Computed values

[r2SCAN+D3(BJ)] In7GaSe6S2 (space group Pm), neutral O interstitial defect (O(i)), vs. pure elements, 32 atoms/cell: formation energy = -2.36 eV
[SevenNet-l3i5 (machine-learned potential)] LaScO3 (space group P-6m2), neutral Sc-on-La antisite, 45-atom cell, from the pure elements: formation energy = -0.33 eV
[vdW-DF-C09] Cd2Zn2STe3 (space group Pm), neutral Te-on-S antisite, 32-atom cell, from the pure elements (remark: doubtful: it includes the strain energy of another functional's geometry): formation energy = 0.98 eV
[MACE-MPA-0 (machine-learned potential)] Pt5PdAg2 (space group C2/m), neutral Pt vacancy (next to 4 Pd and 8 Pt), 32-atom cell, from the pure elements: formation energy = 1.10 eV
[optB88-vdW] Pt5SSe8Te (space group P3m1), neutral S-on-Pt antisite defect (S(Pt)) (site 1 of 5), vs. pure elements, 45 atoms/cell (remark: doubtful: it includes the strain energy of another functional's geometry): formation energy = 1.56 eV
[DFT (PBEsol)] Y3Cu4Si2 (space group C2/m), neutral Y vacancy (site 2 of 2), 27-atom cell, from the pure elements: formation energy = 4.05 eV
[DFT (r2SCAN)] Sr2RuRhSi2 (space group P-4m2), neutral Rh-on-Si antisite defect (Rh(Si)), vs. pure elements, 24 atoms/cell (remark: doubtful: it includes the strain energy of another functional's geometry): formation energy = 2.34 eV
[r2SCAN+rVV10] SrRu2GeP (space group I4mm), neutral O interstitial, 25-atom cell, from the pure elements: formation energy = -2.89 eV
[WC] Mg2CdHg4Te7 (space group Cm), neutral Te interstitial, 42-atom cell, from the pure elements (remark: doubtful: it includes the strain energy of another functional's geometry): formation energy = 1.11 eV
[SevenNet-0 (machine-learned potential)] KLi6BiO6 (space group R-3m), neutral vacancy on the O sublattice (V(O)), vs. pure elements, 28 atoms/cell: formation energy = 2.82 eV
[r2SCAN+SOC] CdZn4SeTe4 (space group Cm), neutral vacancy on the Te sublattice (V(Te)) (site 1 of 4), vs. pure elements, 30 atoms/cell (remark: doubtful: it includes the strain energy of another functional's geometry): formation energy = 3.17 eV
[DFT (r2SCAN)] BaMg6Sn2 (space group P4/mmm), neutral vacancy on the Ba sublattice (V(Ba)), vs. pure elements, 36 atoms/cell (remark: doubtful): formation energy = 3.35 eV
[hybrid DFT (HSE06)] Hf2NiAl3 (space group R-3m), neutral vacancy on the Hf sublattice (V(Hf)), vs. pure elements, 24 atoms/cell (remark: doubtful: it includes the strain energy of another functional's geometry): formation energy = 2.53 eV
[hybrid DFT (HSE06)] HfNiP (space group Pnma), neutral vacancy on the Ni sublattice (V(Ni)), vs. pure elements, 24 atoms/cell (remark: doubtful: it includes the strain energy of another functional's geometry): formation energy = 1.09 eV
[DFT (PBEsol)] Y2Cu7Al (space group P-4m2), neutral vacancy on the Cu sublattice (V(Cu)) (site 2 of 5), vs. pure elements, 40 atoms/cell: formation energy = 0.98 eV
[DFT (r2SCAN)] ordered Ge0.125Si0.875 (space group Pmn21), neutral vacancy on the Ge sublattice (V(Ge)), 32-atom cell, Si-rich growth conditions: formation energy = 3.53 eV
[DFT (r2SCAN)] Sc2PdAu (space group P4/mmm), neutral Sc-on-Au antisite defect (Sc(Au)), vs. pure elements, 32 atoms/cell: formation energy = 2.02 eV
[PET-OMAD-S (machine-learned potential)] SrLaSi3 (space group Cmcm), neutral native Si interstitial (Si(i)), vs. pure elements, 30 atoms/cell: formation energy = 2.19 eV
[PET-OMat-S (machine-learned potential)] MoCo6Al (space group P-6m2), neutral Co vacancy (site 2 of 2), 24-atom cell, from the pure elements: formation energy = 1.74 eV
[hybrid DFT (HSE06)] LaTa4O12 (space group Im-3m), neutral O vacancy, 34-atom cell, from the pure elements (remark: doubtful: it includes the strain energy of another functional's geometry): formation energy = -1.15 eV
[DFT-LDA] TiRh2Ni (space group P4/mmm), neutral Ni-on-Rh antisite, 32-atom cell, from the pure elements (remark: doubtful: it includes the strain energy of another functional's geometry): formation energy = 0.41 eV
[rev-vdW-DF2] Zr2TaSe5Te (space group P1), neutral vacancy on the Se sublattice (V(Se)) (site 4 of 5), vs. pure elements, 36 atoms/cell (remark: doubtful: it includes the strain energy of another functional's geometry): formation energy = 2.88 eV
[DFT (PBEsol)] Zr6NO (space group R-3), neutral vacancy on the Zr sublattice (V(Zr)), vs. pure elements, 32 atoms/cell: formation energy = 3.48 eV
[DFT-LDA] Y3Zn (space group P4/mmm), neutral native Zn interstitial (Zn(i)), 32-atom cell, Y-rich growth conditions (remark: doubtful: it includes the strain energy of another functional's geometry): formation energy = 0.40 eV
[SevenNet-0 (machine-learned potential)] NaCaCoH6 (space group F-43m), neutral vacancy on the Na sublattice (V(Na)), vs. pure elements, 36 atoms/cell: formation energy = 2.12 eV
[r2SCAN+rVV10] NaAuS2O8 (space group P21/c), neutral native S interstitial (S(i)), vs. pure elements, 48 atoms/cell (remark: doubtful: it includes the strain energy of another functional's geometry): formation energy = 1.42 eV
[MACE-MPA-0 (machine-learned potential)] SrAl2Te4 (space group Cccm), neutral vacancy on the Al sublattice (V(Al)), vs. pure elements, 28 atoms/cell: formation energy = 2.79 eV
[rVV10] Sb2SSeTe (space group P1), neutral vacancy on the Se sublattice (V(Se)) (site 1 of 3), vs. pure elements, 30 atoms/cell (remark: doubtful: it relaxed to a cell whose proportions differ from the given one's by over 8%): formation energy = 1.21 eV
[MACE-MPA-0 (machine-learned potential)] In4Al3AsSb6 (space group Cm), neutral vacancy on the In sublattice (V(In)) (site 2 of 4), vs. pure elements, 42 atoms/cell: formation energy = 1.19 eV
[SOGGA11] Ca5CoO6 (space group C2/m), neutral vacancy on the Ca sublattice (V(Ca)) (site 1 of 3), vs. pure elements, 36 atoms/cell (remark: doubtful: it includes the strain energy of another functional's geometry): formation energy = 3.13 eV
[DFT (r2SCAN)] Hf5In3 (space group Cmmm), neutral vacancy on the In sublattice (V(In)) (next to 10 Hf and 2 In), 32-atom cell, Hf-rich growth conditions: formation energy = 2.68 eV
[SevenNet-0 (machine-learned potential)] CaAu2GaAl (space group P4/nmm), neutral vacancy on the Al sublattice (V(Al)), vs. pure elements, 30 atoms/cell: formation energy = 1.08 eV